Mg3Ca3N4 (space group P2/m) was studied in PBE, where its volume equals 16.2 Å³/atom.

Within GFN1-xTB (tight binding), ordered Ge0.125Si0.875C (space group Pm) is found to have a volume of 11.4 Å³/atom.

Within PET-OMat-S (machine-learned potential), ZnPdSr2Si6 (space group Cm) (at 20 GPa) is found to have a volume of 16.0 Å³/atom.

BiNaF2Br2 (space group P4mm) (+1% biaxial strain in the (001) plane) was studied in SevenNet-l3i5 (machine-learned potential), where its volume equals 19.9 Å³/atom.

Within PET-OMat-S+D3(BJ) (machine-learned potential), Zn2Cd3MgS6 (space group P3m1) (+2% biaxial strain in the (0001) plane) is found to have a volume of 23.3 Å³/atom.

ZnCd2S2Se (space group P3m1) (+1.5% biaxial strain in the (0001) plane) was studied in Stillinger-Weber (force field), where its volume equals 24.5 Å³/atom.

ordered Hf0.5Zr0.5N (space group P-3m1) (P-3m1 order with 12% unlike pairs) was studied in PBE, where its volume equals 11.9 Å³/atom.

LuYO3 (space group P3m1) was studied in SevenNet-0 (machine-learned potential), where its volume equals 13.3 Å³/atom.